Calculations on a (100) slab of VMgGe [P4/nmm] (7.6 Å film) with AM05 yield a D(E) averaged from about 0.2 eV below to about 0.2 eV above E_F of 0.589 states/eV per atom. Calculations on the (10-10) surface of PdNiGe [P-62m] (16.1 Å film) with HSE12s yield a D(E) averaged from about 0.2 eV below to about 0.2 eV above E_F of 0.228 states/eV per atom. Calculations on a (11-20) slab of ZnLaAsN [R3m] (7.9 Å film) with mBEEF yield a D(E) averaged from about 0.2 eV below to about 0.2 eV above E_F of 0.613 states/eV per atom. Calculations on the (100) surface of FePt4Ni4 [I4/mmm] (7.8 Å film) with WC yield a D(E) averaged from about 0.2 eV below to about 0.2 eV above E_F of 1.247 states/eV per atom, an electron spin polarization in an energy window around E_F of -49.26 % and a largest local magnetic moment (spin contribution) of 2.928 μB. Calculations on TiRb2F5 [Immm] with SCAN+rVV10 (remark: doubtful: the run may have ended in a false, metastable or unconverged electronic or spin state) yield a D(E) averaged from about 0.2 eV below to about 0.2 eV above E_F of 0.347 states/eV per atom, an electron spin polarization in an energy window around E_F of 100 % and a largest local magnetic moment (spin contribution) of 0.913 μB. With r²SCAN+D3(BJ), we obtain for the (110) surface of Hf4TiN5 [I4/m] (14.9 Å film) a D(E) averaged from about 0.2 eV below to about 0.2 eV above E_F of 0.405 states/eV per atom. Calculations on a (010) slab of sodium nickel dioxide [Pmmn] (4.5 Å film) with optB88-vdW yield a D(E) averaged from about 0.2 eV below to about 0.2 eV above E_F of 0.568 states/eV per atom. With r²SCAN+rVV10, we obtain for the (110) surface of MnCoCdSi [P4mm] (7.8 Å film) a D(E) averaged from about 0.2 eV below to about 0.2 eV above E_F of 0.622 states/eV per atom, an electron spin polarization in an energy window around E_F of -34.98 % and a largest local magnetic moment (spin contribution) of 3.564 μB. With HISS, we obtain for a (010) slab of Ni2Pd4Ge2Si [Amm2] (5.4 Å film) a D(E) averaged from about 0.2 eV below to about 0.2 eV above E_F of 0.243 states/eV per atom. With PBEsol, we obtain for a slab cut parallel to the (110) plane of PtRh8 (about 11 Å thick ({100} on the underlying cubic axes), with Co for the outermost Rh) a D(E) averaged from about 0.2 eV below to about 0.2 eV above E_F of 1.436 states/eV per atom, an electron spin polarization in an energy window around E_F of -34.98 % and a largest local magnetic moment (spin contribution) of 2.001 μB. With WC, we obtain for a slab cut parallel to the (100) plane of Al2Ir2La (about 8 Å thick (on the ordered crystal's own axes)) a D(E) averaged from about 0.2 eV below to about 0.2 eV above E_F of 0.563 states/eV per atom. Calculations on the (110) surface of SnTe3 [P4/mmm] (15.7 Å film) with LDA (remark: doubtful) yield a D(E) averaged from about 0.2 eV below to about 0.2 eV above E_F of 0.352 states/eV per atom. With LDA, we obtain for Ti2ZrC3 [I4/mmm] a D(E) averaged from about 0.2 eV below to about 0.2 eV above E_F of 0.144 states/eV per atom. Calculations on a (10-10) slab of Sn2In3PtY3 [P-62m] (19.5 Å film) with r²SCAN yield a D(E) averaged from about 0.2 eV below to about 0.2 eV above E_F of 0.388 states/eV per atom. Calculations on a (010) slab of BiSn2Au3 [P2_1/m] (8.4 Å film) with r²SCAN+SOC yield a D(E) averaged from about 0.2 eV below to about 0.2 eV above E_F of 0.401 states/eV per atom. Calculations on a (111) slab of L12 NiFe3 (6.0 Å film) with r²SCAN yield a D(E) averaged from about 0.2 eV below to about 0.2 eV above E_F of 1.010 states/eV per atom, an electron spin polarization in an energy window around E_F of -76.12 % and a largest local magnetic moment (spin contribution) of 2.984 μB. With r²SCAN, we obtain for a (110) slab of GaFeMn [I4mm] (5.5 Å film) a D(E) averaged from about 0.2 eV below to about 0.2 eV above E_F of 0.453 states/eV per atom, an electron spin polarization in an energy window around E_F of -21.99 % and a largest local magnetic moment (spin contribution) of 4.149 μB. Calculations on a (110) slab of MoW4Nb3 [P4mm] (9.0 Å film) with PBEsol yield a D(E) averaged from about 0.2 eV below to about 0.2 eV above E_F of 0.818 states/eV per atom. Calculations on the (110) surface of TaRh2Al [P4/mmm] (8.1 Å film) with HSE06 yield a D(E) averaged from about 0.2 eV below to about 0.2 eV above E_F of 0.580 states/eV per atom. Calculations on a (100) slab of Zn4Pd2Y [P4_2/mnm] (3.7 Å film) with HISS (remark: doubtful) yield a D(E) averaged from about 0.2 eV below to about 0.2 eV above E_F of 0.476 states/eV per atom. With LDA, we obtain for Pd2AuSi4 [R-3m] a D(E) averaged from about 0.2 eV below to about 0.2 eV above E_F of 0.293 states/eV per atom. With r²SCAN+SOC, we obtain for a (110) slab of MgCa2Ba [P4/mmm] (11.1 Å film) a D(E) averaged from about 0.2 eV below to about 0.2 eV above E_F of 1.349 states/eV per atom. Calculations on a (100) slab of GaPt2Zr2 [C2/c] (4.4 Å film) with HSEsol yield a D(E) averaged from about 0.2 eV below to about 0.2 eV above E_F of 0.418 states/eV per atom. With HSE06, we obtain for a (101) slab of Cu9Ag [P4/mmm] (10.2 Å film) a D(E) averaged from about 0.2 eV below to about 0.2 eV above E_F of 0.242 states/eV per atom.